Calculated properties

tetragonal ZnSe (zinc selenide) [P4/nmm, no. 129], carriers: both | a model fitted to full electron-phonon transport (PBEsol, on bands fitted to HSE06's, with spin-orbit coupling) | optimised power factor S²σ for hole doping (directional mean, model calibrated on full matrix elements): 5.6 μW/(cm K²)
InMo3S3 [P63/m] | r2SCAN meta-GGA | D_calc: 5.69 g/cm3 | E_hull (compound itself excluded from the hull): 27 meV atom⁻¹ | E_coh per atom: 4.63 eV atom⁻¹
hexagonal YZrN2 [P63/mmc, no. 194] | r²SCAN+rVV10 | compression modulus: 214 GPa
Ti3GeN [Cmcm] | r2SCAN meta-GGA | D_calc: 5.72 g/cm3 | E_hull (compound itself excluded from the hull): -36 meV atom⁻¹ | E_coh per atom: 5.81 eV atom⁻¹ | N(E_F): 0.47 per eV per atom
cubic Ba4Ga6O12Te [I-43m, no. 217] | r2SCAN meta-GGA | compression modulus: 77 GPa
orthorhombic LiLuTi2O6 [Pmc21, no. 26] | r2SCAN meta-GGA | compression modulus: 161 GPa
(011) orthorhombic LiMgMn2GeAs surface [Pmm2, no. 25] | r2SCAN meta-GGA | specific surface energy: 0.71 J/m²
trigonal Bi2TeSe2 [P-3m1, no. 164], carriers: holes | PBEsol, with HSE06's band energies | hole mobility along the highest-mobility axis (full matrix elements): 18 cm2/V·s | ab-plane hole mobility μ_h for tetragonal, trigonal or hexagonal symmetry: 18 cm2/V·s | mobility of holes in the c direction for tetragonal, trigonal or hexagonal symmetry: 16 cm2/V·s | weighted hole mobility μ_w,h: 60 cm2/V·s | τ_m (holes): 9 fs | abs(S) at n_h = 10¹⁸ cm⁻³ (same model): 550 μV/K
TiPdSn [P-4m2], (100) surface | DFT (PBEsol) (remark: may be polar) | specific surface energy: 1.72 J/m²
(211) cubic Nb6InSb surface [Pm-3, no. 200] | r2SCAN meta-GGA | workfunction: 3.94 eV
trigonal Tl2TeO6 [P321, no. 150] | r2SCAN meta-GGA | calculated smallest direct band-gap energy E_g,dir: 0.21 eV
tetragonal Bi8SiF6 [I4mm, no. 107] | r2SCAN meta-GGA | formation enthalpy: -1.46 eV atom⁻¹
monoclinic MnPdO4 [P21/c, no. 14] | r²SCAN+U | calculated energy band gap: 1.22 eV
tetragonal Lu6RhN4 [I4/mmm, no. 139] | r2SCAN meta-GGA | room-temperature resistivity: 17.6 μΩ-cm
tetragonal La3RuON4 [I4/mcm, no. 140] | r²SCAN+rVV10 | G-modulus: 70 GPa | modulus of elasticity: 182 GPa
hexagonal W7Te6S8 [P-6, no. 174] | r²SCAN+rVV10 | calculated smallest direct band-gap energy E_g,dir: 0.95 eV